Simulation summary

Within DD-RSH-CAM with spin-orbit coupling, post-aragonite SrCO3 [Pmmn] is found to have a theoretical E_gap of 9.13 eV.
InMo6O6 [P-31m] was studied in r²SCAN, where its net magnetic moment μ equals 0.00 Bohr magnetons per atom.
Within r²SCAN, Cu2TiO4 [P1] is found to have an atomic volume of 10.2 Å^3/atom.
Within r²SCAN, La2Ge2VN5 [Amm2] is found to have a net magnetic moment μ of 0.00 Bohr magnetons per atom.
Within r2SCAN+U, Mg7VO8 [R-3m] is found to have an atomic volume of 9.4 Å^3/atom.
K2SiO3 [Cmcm] was studied in r²SCAN, where its B0 equals 52 GPa.
Ga2SiS5 [Imm2] was studied in r2SCAN+rVV10, where its net magnetic moment μ equals 0.00 Bohr magnetons per atom.
Nb8V10Sn5SbH2 [Pmmm] was studied in GGA-PBEsol, where its atomic volume equals 15.4 Å^3/atom.
Within r²SCAN, the Cd3NiCr8S16 (112) surface [Cc] (remark: may be polar) is found to have a specific surface energy of 0.92 J/m².
Within r²SCAN, InZr3N5 [P6_3mc] is found to have a theoretical E_gap of 0.76 eV.
AlMo(BO3)2 [R-3] was studied in r2SCAN+U, where its formation energy per atom equals -2.72 eV atom⁻¹.
CaMgGe2 [C2/m] was studied in r²SCAN, where its atomic volume equals 22.4 Å^3/atom.